First-principles data

Crystal & Symmetry & System & Theory & Remark & Result & experiment \\
\hline
Rb2TiCl4Br2 & I4/mmm, #139 & (001) biaxial strain, ε∥ = +2.4%, ε⊥ = 0 & r2SCAN meta-GGA & - & energy difference ΔE with respect to the unstrained lattice 3.071 meV atom⁻¹; direction-averaged in-plane stress σip (positive for tension) 0.645 GPa & - \\
PtGaGe & F-43m & - & DFT-LDA & - & compression modulus 142 GPa & - \\
Cs2TiTeO6 & Fm-3m, #225 & - & MACE-MPA-0 (machine-learned potential) & - & G_VRH 42.66 GPa; Hill Young's modulus EH 113.7 GPa; elastic modulus C11 129.8 GPa; elastic modulus C12 104.9 GPa; elastic modulus C44 90.93 GPa; νH 0.333 & - \\
Cu2Ga3 & P-3m1, #164 & under uniaxial strain of +0.75% in the [0001] direction & PET-OMAD-S (machine-learned potential) & - & energy difference ΔE with respect to the unstrained lattice 0.234 meV atom⁻¹; uniaxial tensile stress (negative in compression) 0.649 GPa & - \\
InGa3Al4P8 & R3m & - & MACE-MPA-0 (machine-learned potential) & - & elastic modulus C44 35.21 GPa; νH 0.295; empirical-model Hv 6.164 GPa; speed of sound (longitudinal, polycrystalline) 6.536 km/s; vt (polycrystal) 3.526 km/s; Debye temperature ΘD from the average sound velocity 421.5 K & - \\
Sc2PN & P4/mmm, #123 & - & DFT (PBEsol) & without LO-TO splitting & highest optical phonon frequency at Γ 459 cm⁻¹ & - \\
KCaI3 & Cmcm, #63 & - & vdW-DF-C09 & - & volume per atom 38.2 A^3/atom & - \\
Ba2GaTaO6 & Fm-3m, #225 & - & r2SCAN0+SOC & - & theoretical direct band gap 6.519 eV & - \\
YGa4AlN6 & P3m1, #156 & - & r2SCAN meta-GGA & - & low-frequency dielectric constant 11.1 & - \\
BeZnGe2N4 & I-4 & - & PET-OMat-S (machine-learned potential) & - & formation enthalpy -0.43 eV atom⁻¹ & - \\
γ-MoC & - & (10-10) biaxial strain, ε∥ = +3%, ε⊥ = 0 & sX-LDA & - & theoretical Eg 0.00 eV & unstrained MoC (phase not stated): band gap = 0 eV (a metal, no gap) \\
BaAgZn2Ga & Imm2, #44 & - & DFT-LDA & - & volume per atom 20.8 A^3/atom & - \\
Mn2NiPt9 & P-3m1 & +0.8% biaxial strain in the (0001) plane & v2-sregTM & - & net magnetic moment μ 0.82 μB/atom & - \\
Rb2ZnCdOSe2 & Cm, #8 & - & DFT (PBEsol) & - & electron band mass 0.20 m_e & - \\
Ta2Ti2GeSi & P4mm, #99 & - & HSE06 hybrid DFT & - & theoretical Eg 0.00 eV & - \\
In3GaPSb3 & Pm & - & SOGGA & - & lowest optical phonon frequency at Γ (imaginary shown as negative) 19.50 cm⁻¹ & - \\
Cs3PS3 & R3m, #160 & under uniaxial strain of -0.75% in the [1-100] direction & TM & - & volume per atom 32.3 A^3/atom & - \\
CaPd3B & P4mm, #99 & - & AM05 & - & density of states within about 0.2 eV of the Fermi energy 0.387 states/eV per atom & - \\
BeCd3S2Se2 & R3m, #160 & (10-10)-plane biaxial strain: +0.5% & RS-DDH & - & theoretical Eg 1.95 eV & - \\
BaLaPd2 & P4/mmm & - & r2SCAN+SOC & - & density of states within about 0.2 eV of the Fermi energy 0.528 states/eV per atom; avg. Fermi velocity vF 4.867 10⁵ m/s & - \\
TiTe3 & P2_1/m, #11 & - & r2SCAN+D3(BJ) & - & volume per atom 27.0 A^3/atom & - \\
ferroelectric LiNbO3 & R3c, #161 & (0001)-plane biaxial strain: +0.5% & r2SCAN+rVV10 & - & energy difference ΔE with respect to the unstrained lattice 0.386 meV atom⁻¹; direction-averaged in-plane stress σip (positive for tension) 1.173 GPa & - \\
PtAg3 & Pm-3m, #221 & - & RPA@r2SCAN & - & formation enthalpy 0.00 eV atom⁻¹ & - \\
B2Al4P5As & P3m1, #156 & (0001)-plane biaxial strain: +1.5% & N12 & without LO-TO splitting & highest optical phonon frequency at Γ 707 cm⁻¹ & - \\